Calculated properties

- K2ZnGe2O6 in C2221, gap: HSE06: the Bethe-Salpeter equation (on r²SCAN's bands) S1 exciton binding energy (BSE) 0.673 eV, energy of the first bright exciton relative to the lowest singlet exciton 0.000 meV, E(first non-dark singlet) − E(S1) 0.000 meV, total oscillator strength f_tot of the first bright exciton 0.65 per nm³, lowest bright exciton oscillator strength for optimally polarised light 2.0 per nm³, singlet–triplet exchange splitting of the lowest exciton 203.4 meV
- Bi₃LuO₆ in R3̄, gap: HSE06: the Bethe-Salpeter equation (on r²SCAN's bands) S1 exciton binding energy (BSE) 0.382 eV, energy of the first bright exciton relative to the lowest singlet exciton 0.000 meV, E(first non-dark singlet) − E(S1) 0.000 meV, total oscillator strength f_tot of the first bright exciton 1.44 per nm³, lowest bright exciton oscillator strength for optimally polarised light 2.2 per nm³, singlet–triplet exchange splitting of the lowest exciton 118.6 meV
- Ca₃BO₃As in P6₃/mmc, gap: HSE06: the Bethe-Salpeter equation (on r²SCAN's bands) S1 exciton binding energy (BSE) 0.518 eV, energy of the first bright exciton relative to the lowest singlet exciton 100 meV, E(first non-dark singlet) − E(S1) 100 meV, total oscillator strength f_tot of the first bright exciton 1.48 per nm³, lowest bright exciton oscillator strength for optimally polarised light 2.2 per nm³, singlet–triplet exchange splitting of the lowest exciton 151.9 meV
- NbCsB₂O₆ in Pmn2₁: the Bethe-Salpeter equation (on r²SCAN's bands) S1 exciton binding energy (BSE) 1.190 eV, energy of the first bright exciton relative to the lowest singlet exciton 689 meV, E(first non-dark singlet) − E(S1) 0.000 meV, singlet–triplet exchange splitting of the lowest exciton 377.1 meV